First-principles data

compound  symmetry  case  method  remark  result
Mg3GeSi4N8  No. 5  neutral Mg vacancy defect (site 2 of 2), 32-atom cell, from the pure elements  GGA-PBEsol  -  formation enthalpy 2.11 eV
K2Pb2O3  No. 199  Cl-on-O substitution, 1 in 12  LDA  -  calculated maximum bandgap in the neighbourhood of the Fermi energy 0.964 eV; calculated HOMO-LUMO energy gap ΔEHL 0.000 eV
Y2C3N6  No. 12  -  GGA-PBEsol  -  calculated maximum bandgap in the neighbourhood of the Fermi energy 2.373 eV; calculated HOMO-LUMO energy gap ΔEHL 2.373 eV
MgCd2ZnTeS3  Cm  -  r²SCAN  -  hole effective mass (harmonic mean over directions) 0.398 m_0; excess enthalpy over a mechanical mixture of P-42m MgCd2ZnTe4 and P-42m MgCd2ZnS4 38.65 meV/atom
La2Ni2Sn  No. 127  (100) surface plane, 7.5 Å film  r²SCAN  -  workfunction 2.47 eV
La2Al2Pb3Ge  No. 156  -  GGA-PBEsol  -  density ρ 7.747 g/cm3; avg. NN distance rNN 2.942 Å; cell length a 4.841 Å; c lattice constant 10.84 Å; avg. distance from Ge to its 3 NNs 2.814 Å; avg. distance from Pb to its 3 NNs 2.810 Å
RhAsP  P21/c  -  PET-OMAD-S (machine-learned potential)  -  mean atomic volume 16.0 Å^3/atom
V5B2P  I4/mcm  neutral V-on-P antisite, 32-atom cell  r²SCAN  -  avg. 1NN radial relaxation around the defect (+ outward, − inward) 0.017 Å; max. displacement of host atoms 0.059 Å
CaO4Cl2  -  neutral Cl vacancy defect in a sheet, 28-atom cell, from the pure elements  r²SCAN+rVV10  -  formation enthalpy 0.99 eV
WPt3Ni  -  (010) thin film, about 14 Å thick (on the ordered crystal's own axes)  HSE  -  calculated E_gap 0.00 eV
Ni2AgAl3  No. 156  (11-20) surface plane, 6.9 Å film  EAM (force field)  -  surface energy σ 1.24 J/m²
SnSi3C2Ge2  No. 156  neutral Sn vacancy defect (site 2 of 2), 48-atom cell  mBEEF  -  electronic density of states near the Fermi level (within about 0.4 eV) 0.147 states/eV per atom
Ir2ZnGa  No. 225  Si-on-Ga substitution, 1 in 8  TM  doubtful: it includes the strain energy of another functional's geometry  ΔE_sub -0.85 eV
BaPdCuSb2  P4/nmm  (100) surface, 9.3 Å film  TM  -  electronic density of states near the Fermi level (within about 0.2 eV) 0.433 states/eV per atom
V7Cr  I4/mmm  (100) surface, 8.3 Å film  GGA-PBEsol  -  electronic density of states near the Fermi level (within about 0.2 eV) 1.454 states/eV per atom
CmAs  No. 225  (001) surface plane, 11.6 Å film  LDA  doubtful: it includes the strain energy of another functional's geometry  surface energy σ 4.67 J/m²